Computed values

Within r2SCAN+rVV10, a substrate-free HfO2 film with a thickness of 8 cation layers, cut parallel to the (101) plane of the polar Pca21 crystal (polar c axis, coverage of 3 HCl per 36 Å² on each face) (remark: not checked against measurements; includes the effect of the field from its faces' net charge; it may have no barrier to the lower form; only metastable) is found to have an excess stress per surface in the direction of the 5.01 Å cell edge (positive values tensile) of -2.88 N/m, an excess stress per surface transverse to the 5.01 Å cell edge (positive values tensile) of -1.53 N/m and a magnitude of the excess shear force per unit length per face along the 5.01 Å cell edge of 1.03 N/m.
Within optB88-vdW//rev-vdW-DF2, the decomposition of surface-bound SiHCl3 to surface-bound SiCl3 and H on Si-terminated CoSi2(111) bearing an EtCp precoverage of 3.4 per nm² (lateral cell area: 1.49 nm²) (remark: the same calculation in rev-vdW-DF2 missed its lab check on clean surfaces' barriers; the layer has a lower arrangement that the search missed; the barrier may be too high, as the path starts above the reactants' lowest state; the layer rearranges into a higher form than its reference, and a lower one may exist; the barrier may be too low, as DFT didn't follow the whole path) is found to have an activation energy from the adsorbed reactant of 2.25 eV and a TS energy vs. gas-phase reactant of 1.67 eV.
Within DFT-PBEsol, a lone Ta ad-atom on Ru(10-10) is found to have an adatom–surface-atom exchange energy of -0.018 eV.
Within DFT-PBEsol, the band of the antisymmetric C-H stretch of CH3 bonded to N (the higher in wavenumber of 2 such; 4 modes per cell) at the reacting site after the step O-SiMe3* + SiH(NMe2)3 → O-SiH(NMe2)2* + SiMe3(NMe2) (earlier: SiMe3(NMe2) binds at O-H and loses NMe2 as HNMe2) on SiO2(101) (α-cristobalite, 4.9 single silanols/nm²) (A_cell = 1.6 nm²) (remark: not checked against measurements; the product may have lower forms; rough, from few k-points) is found to have a sum of the two in-plane components of the infrared intensity per cell of 49 km/mol.
Within harmonic transition-state theory on rev-vdW-DF2, the reaction Rh(acac)(cod)* + H* → Rh(cod)* + Hacac* on Rh(211) (Hacac: acetylacetone (enol), acac: acetylacetonate, cod: 1,5-cyclooctadiene) (remark: this method missed its lab check on barriers; a lower path, on which other bonds change too, may exist; the barrier may be far too high, as the path may not begin at the reactant's lowest pose; only an estimate, as no saddle converged) is found to have a log10 of the forward rate constant in s⁻¹ at 200 °C, per site at unit coverages of 5.3, a log10 of the forward rate constant in s⁻¹ at 300 °C, per site at unit coverages of 6.8, a log10 of the forward rate constant in s⁻¹ at 400 °C, per site at unit coverages of 7.9 and a log10 of the reverse rate constant in s⁻¹ at 300 °C, per site at unit coverages of 3.0.
A defect pair of vanadium incorporated on the Si sublattice and As incorporated on the Si sublattice in 4H-silicon carbide (4H polytype, charge +1, spin 1/2, on the hexagonal site of Si and the quasi-cubic site of Si, about Cs symmetry, nucleus: As with 4 C at 1.91 to 1.93 Å, part of the defect, 3.17 Å from the atom with the most spin) was studied in DFT-HSE06 (remark: the isotropic part lacks core polarization; in a test radical the isotropic part was over 25% off the all-electron value), where its isotropic hyperfine coupling to arsenic-75 equals 123 MHz and its axial component T of the As-75 hyperfine tensor (A∥ = a_iso + 2T) equals 6.73 MHz.
Within HSE06 on r2SCAN geometries, an O atom (bonded to 1 In and 2 Ga; 3.18 Å from the defect) at an O vacancy (charge 0; the missing O was bonded to 3 Ga; nearest metals Ga at 1.5 Å, Ga at 1.6 Å, Ga at 2.4 Å, In at 3.4 Å and Ga at 3.4 Å) in amorphous In-Ga mixed oxide with a molar In-to-Ga ratio of 1:1 (remark: such values missed their lab check; a learned potential made the glass) is found to have a ¹⁷O QCC (C_Q) of 4.23 MHz.
Within binary-encounter-Bethe (BEB) theory on G0W0 levels//ωB97X-D3(BJ), gaseous (SiCl3)2O (name: hexachlorodisiloxane) (remark: not checked against measurements) is found to have a σ_ion (total, electron impact, 15 eV) of 2.35 Å², a σ_ion (total, electron impact, 20 eV) of 8.47 Å², a σ_ion (total, electron impact, 30 eV) of 17.1 Å², a σ_ion (total, electron impact, 50 eV) of 24.1 Å², a σ_ion (total, electron impact, 70 eV) of 25.5 Å² and a σ_ion (total, electron impact, 100 eV) of 24.6 Å².
Within optB88-vdW//rev-vdW-DF2, the dissociation of adsorbed IrF6 into adsorbed IrF5 and F on Al-precovered Ir(211) (3.7 Al atoms per nm²) (lateral cell area: 1.09 nm²) (remark: the same calculation in rev-vdW-DF2 missed its lab check on clean surfaces' barriers; the surface itself rearranges; the clean surface was searched harder than the layer; the clean surface's value is doubtful; it binds differently on the clean surface) is found to have a change in apparent activation energy relative to the clean surface, both measured from the gas phase of -2.81 eV.
Within r2SCAN on HSE06 geometries, a defect pair of Mg incorporated on the Ga sublattice and As incorporated on the N sublattice in wurtzite gallium nitride in P6_3mc, No. 186 (charge 0, spin 1/2, about C3v symmetry, nucleus: Ga with 4 N at 1.91 to 1.96 Å, 3.7 Å from the atom with the most spin, mean of 6 alike) (remark: the isotropic part lacks core polarization; in a test radical the isotropic part was over 25% off the all-electron value) is found to have an isotropic hf interaction constant a of ⁶⁹Ga of -9.77 MHz and a ⁶⁹Ga anisotropic hyperfine parameter b (A∥ = a + 2b) of 0.30 MHz.
Within binary-encounter-Bethe (BEB) theory on Hartree-Fock orbitals with an ωB97M-V threshold, gaseous YCl2(NEt2) (name: dichloro(diethylamido)yttrium) (remark: not checked against measurements) is found to have a maximum total electron-impact ionization cross section of 22.6 Å² and an electron energy at the peak of the ionisation cross section of 74 eV.
Within LAK on r2SCAN geometries, InGaZnO4 (R3m) with Hf on 4% of the Zn sites (4.9×10²⁰ cm⁻³) (crystal with Ga and Zn in separate layers, periodic array of neutral dopants, at the undoped r2SCAN lattice, no spin-orbit coupling) (remark: not checked against measurements) is found to have an electron–dopant coupling strength (RMS matrix element × cell volume, Δk = 0.50 Å⁻¹, 0.80 eV from the CB edge) of 67 eV Å³.